crystal & system & method & remark & result \\
\hline
clean anatase-TiO2(101) slab & O atom (bonded to C, and to Ti of the surface) of intact adsorbed acetic acid, coverage 0.86 per nm² & r²SCAN+rVV10 & - & bond length O-C 1.24 Å; bond length O-Ti (to the surface) 2.09 Å; height above the adsorbate-free surface's top heavy atom 1.2 Å \\
silicon (100) surface (2×1) whose dimers each carry one hydrogen atom and one NH2 group, with all the groups on the same side of the row & O atom (in CO2; bonded to C) of reacted CO2 (inserted into a surface Si-Si bond), coverage 0.85 per nm² & r²SCAN+rVV10 & other products may be lower & bond length O-C 1.21 Å; height above the adsorbate-free surface's top heavy atom 1.0 Å \\
AlN(10-10) with coadsorbed NH2 and H, one on each first-layer Al and N atom, respectively & O atom (in C2H3O2, which has no bond to the surface; bonded to C; accepting 3 H bonds from N; one of 2 alike) of reacted acetic acid (split into C2H3O2 (with no bond to the surface) and H (on N)), coverage 1.08 per nm² & r²SCAN+rVV10 & other products may be lower & bond length O-C 1.26 Å; shortest hydrogen-bond length from H to its acceptor (accepted from N) 2.08 Å; height above the adsorbate-free surface's top heavy atom 0.9 Å \\
clean diamond(100) in the symmetric-dimer (2×1) structure & O atom (bonded to C, and to C of the surface; accepting an H bond from O) of intact adsorbed acetylacetone (enol), coverage 0.99 per nm² & r²SCAN+rVV10 & at best metastable, as a reacted form is lower & bond length O-C 1.48 Å; bond length O-C (to the surface) 1.43 Å; hydrogen-bond length from H to its acceptor (accepted from O) 1.78 Å; height above the adsorbate-free surface's top heavy atom 1.3 Å \\
SiO2(101) (α-cristobalite, single SiOH: 4.9 nm⁻²) & O atom (in a molecule with no bond to the surface; bonded to C and Si; accepting an H bond from O; one of 3 alike) of intact adsorbed Si(nPr)(OMe)3, coverage 0.61 per nm² & r²SCAN+rVV10 & - & bond length O-C 1.44 Å; bond length O-Si 1.64 Å; hydrogen-bond length from H to its acceptor (accepted from O) 1.77 Å; height above the adsorbate-free surface's top heavy atom 1.2 Å \\
bare Pt(111) & O atom (in CO; bonded to C) of the adsorbed product of the step W(CO)6 → W(CO)5* + CO*, coverage 0.94 per nm² & r²SCAN+rVV10 & the program warned about the relaxation's electronic state; the product may have lower forms & bond length O-C 1.18 Å; height above the adsorbate-free surface's top heavy atom 2.6 Å \\